Simulation summary

Zn on Ir's site at the 1/2⟨110⟩ 60° dislocation in Ir in Fm-3m (Burgers vector 1/2⟨110⟩, line along ⟨110⟩, glide plane (111), one defect per 8.1 Å of line) was studied in r2SCAN on PBEsol geometries (remark: this method missed its lab check in other metals), where its binding energy to the dislocation (positive = attractive) equals 0.53 eV.

Within transition-state theory on r2SCAN+rVV10, the reaction O-H* + MoF6 → O-MoF5* + HF at a full inhibitor layer of (dimethylamino)trimethylsilane (bound by SiMe3(NMe2) + H* → SiC3H9* + C2H7N; 2.8 per nm²), less one molecule per cell, on amorphous SiO2 film surface with an areal OH density of 4.1/nm² (surface cell area 1.45 nm², p = 10 Pa) (remark: not checked against measurements; one patch of a glass that a learned potential made; the slab has a lower form; with estimated vibrations) is found to have a log10 of the site-normalized net reaction rate in s⁻¹ at 250 °C, with competing channels neglected of -5.2, a log10 of the site-normalized net reaction rate in s⁻¹ at 400 °C, with competing channels neglected of -4.1 and a log10 of the site-normalized net reaction rate in s⁻¹ at 550 °C, with competing channels neglected of -3.4.

Within rev-vdW-DF2//r2SCAN+rVV10, the reaction HF(g) → HF(surface, split or whole) on rearranged form of fluorinated monoclinic ZrO2(-111), with F, after adsorbing 3.0 HF per nm² (1.33 nm² cell) (remark: not checked against measurements; a rebuilt layer, which a real surface needn't reach) is found to have an avg. reaction energy, zero to current coverage of -0.78 eV and an interval-averaged reaction energy (coverage from 1.5/nm² to the current coverage) of -0.73 eV.

Within ωB97X-D3(BJ), gaseous Au(CNMe)⁺ (singlet, cation of: (methyl isocyanide)gold) is found to have a ZPE correction of 1.304 eV, a minimum harmonic frequency ω_min of 148 1/cm and a harmonic wavenumber of the highest-frequency mode of 3200 1/cm.

gaseous YHEt2 (name: diethylhydridoyttrium) was studied in r2SCAN-D4//ωB97X-D3(BJ) (remark: not checked against measurements), where its first vertical ionization energy equals 7.68 eV, its adiabatic IP (cation undergoes rearrangement) equals 7.07 eV, its adiabatic electron affinity (rearranged anion) equals 0.54 eV and its VDE of the anion after isomerisation equals 0.89 eV.

Within r2SCAN with semicore states, a Zn atom (bonded to 4 O at 1.85 to 2.05 Å) in amorphous InGaZnO4 of low density (4.75 g/cm³) (defect-free, quenched sample 6) (remark: such values missed their lab check; a learned potential made the glass; the sign means little, as η is near 1) is found to have a C_Q(⁶⁷Zn) of -33.4 MHz.

Within rev-vdW-DF2, Pt(MeCp)Me3 adsorbed on bare CoSi2(111), ending in a Si-Co-Si trilayer (molecular adsorbate, areal density 0.91 nm⁻²) (remark: not checked against measurements) is found to have an E_ad (negative values indicate attraction to the surface) of -0.69 eV.

surface-bound MoF6 on silicon-terminated Mo5Si3(110) was studied in r2SCAN+rVV10//rev-vdW-DF2 (remark: the same calculation in rev-vdW-DF2 missed its lab check on binding energies), where its adsorption free energy in the harmonic approximation at 200 °C and 10 Pa equals -1.11 eV, its adsorption free energy in the harmonic approximation at 300 °C and 10 Pa equals -0.88 eV and its adsorption free energy in the harmonic approximation at 400 °C and 10 Pa equals -0.66 eV.

F_i in a-Ga-Zn-O (Ga:Zn = 1:1) (fluoride site in the -1 state, F–cation distances 1.89 Å (Ga) and 2.07 Å (Zn), E_F at the CB edge, ref. ½F2) was studied in HSE06 (relaxed in HSE06) (remark: a learned potential made the glass; not checked against measurements; one site in one model), where its ΔE_f (charge -1) equals -3.45 eV.

Within PBEsol ΔSCF on r2SCAN+rVV10 geometries, a C atom (bonded to 3 H and C; C-C 1.52 Å) of intact adsorbed acetylacetone (enol) on bare, unpassivated (001) surface of the C54 polymorph of TiSi2 (surface coverage 0.64 nm⁻²) (remark: not checked against measurements; the thin slab distorts; the surface is metastable, as it has a lower form) is found to have a core-level C 1s binding-energy shift (relative to C bonded to 3 H and C in gaseous Hacac, 1.49 Å from its heavy neighbour, after adding the adsorbate-free surface's work function) of -2.17 eV.

CH3NC* + O* → CH2NC* + OH* on Mo(111) was studied in rev-vdW-DF2 (remark: this method missed its lab check), where its reaction barrier referenced to the separately adsorbed reactants equals 1.28 eV.

CH3F adsorbed at the bare (101) facet of anatase-phase TiO2 (molecular adsorbate, areal density 0.86 nm⁻²) was studied in ωB97M-V//r2SCAN+rVV10 (remark: not checked against measurements), where its E_ad (negative values indicate attraction to the surface) equals -0.67 eV.

Au4 adsorbed on clean wurtzite ZnO(10-10) (lowest-energy structure found, unreacted with the surface) was studied in DFT-PBEsol (remark: the same calculation in r2SCAN+rVV10 missed its lab check; a larger cell may hold a lower, longer shape), where its energy gain per atom on clustering of isolated adatoms (positive if clustering is favourable) equals 1.15 eV, its single-atom removal energy, referenced to an isolated adatom on the surface equals 2.09 eV, its formation energy per metal atom (reference: bulk metal) equals 1.05 eV, its E_b/n relative to isolated gas-phase atoms (positive = bound) equals 2.68 eV and its E_frag (2 + 2 atoms, fragments adsorbed) equals 0.63 eV.

The reaction Hf(py)* + pyridine(g) → Hf(py)2* (py = pyridine) at a top Hf atom (originally bonded to 6 F) on (100) surface of HfF4 (1.52 nm² surface cell) was studied in r2SCAN+rVV10 (remark: not checked against measurements; a state may be metastable), where its reaction energy of ligand uptake equals -1.08 eV.

Within transition-state theory on RPBE//r2SCAN+rVV10, the etch step (*O)(*Si)(*SiF)SiF + HF(g) → (*O)(*Si)SiF2 + *SiHF (HF breaking the Si-Si dimer bond; O inserted in one of its back bonds) on Si(100)-(2×1), with one F on each dimer atom (1.18 nm² cell) (remark: r2SCAN+rVV10 missed its lab check on barriers) is found to have a log10 of the elementary-step rate per free surface site in s⁻¹ from the gas at p = 1 Torr and T = 25 °C of -21.0, a log10 of the elementary-step rate per free surface site in s⁻¹ from the gas at p = 1 Torr and T = 250 °C of -10.6 and a log10 of the elementary-step rate per free surface site in s⁻¹ from the gas at p = 1 Torr and T = 600 °C of -5.0.

the aqueous cleavage of the W-O bond of WO2(OH)-OWO2OH (a cluster model of WO3) by OH⁻ (6 further explicit waters, etchant at 1 mol/L, hydrolysis) was studied in ωB97M-V/SMD//B3LYP-D4 (remark: this method missed its lab check; the change with temperature is unreliable; the metal has fewer neighbors than in many solids, so may react far more easily than its film; the metal may hold too few waters; ωB97M-V's barriers on metals are below measured ones; forms with a further bridge, which can be much lower, were left out), where its Gibbs free energy barrier at 80 °C (largest rise from the reactants or any preceding minimum) equals 16.4 kJ mol⁻¹ and its log10 of the Eyring rate constant per bond (s⁻¹) at 80 °C and 1 M etchant equals 10.4.